DFT-PBEsol run on Pd2Ag2Sn3 intermetallic (space group Amm2, no. 38) finished: ρ = 9.280 g/cm3, mean nearest-neighbour distance = 2.764 Å, unit cell dimension a = 4.046 Å, unit-cell parameter b = 4.042 Å, cell length c = 17.17 Å, mean distance between the palladium site and the 10 closest atoms = 2.817 Å
rVV10 run on SiMnSe4 (space group C2/m, no. 12), +1% biaxial strain in (100), no Poisson relaxation finished: DOS within ~0.2 eV of EF = 0.233 states/eV per atom, spin polarization near the Fermi level = -13.22 %, maximum local spin moment = 2.876 μB, E(ε) − E(0) = 1.938 meV/atom, mean in-plane stress (negative in compression) = 1.435 GPa
DFT-PBEsol run on Cs2UO2I4 (space group C2/m) finished: ρ = 5.002 g/cm3, unit cell dimension a = 12.93 Å, unit-cell parameter b = 8.517 Å, cell length c = 6.477 Å, average distance from the I site to its first coordination shell = 3.028 Å
DFT-r2SCAN run on NiPt intermetallic (space group Amm2, no. 38) finished: unit cell dimension a = 4.326 Å, unit-cell parameter b = 7.956 Å, cell length c = 4.639 Å, ρ = 15.84 g/cm3, mean nearest-neighbour distance = 2.582 Å, minimum first-shell coordination distance d_min of Pt = 2.557 Å
HSE12s run on HfRh5 intermetallic (space group Cmmm, no. 65), (001)-plane biaxial strain: -0.5% finished: calculated VBM–CBM gap = 0.0 eV
r²SCAN+rVV10 run on AuSnBi intermetallic (space group I4mm, no. 107) finished: ρ = 11.71 g/cm3, mean nearest-neighbour distance = 2.998 Å
DFT-HSE06 run on barium silver aluminum telluride BaAg2AlTe4 (space group I-42m, no. 121), using the BaAg2AlSe4 cell parameters finished: DOS within ~0.2 eV of EF = 0.259 states/eV per atom
PET-OMAD-S (machine-learned potential) run on hafnium lead oxide Hf3PbO (space group Cmcm, no. 63), -3% biaxial strain in (010), no Poisson relaxation finished: E(ε) − E(0) = 35.43 meV/atom, mean in-plane stress (negative in compression) = -11.42 GPa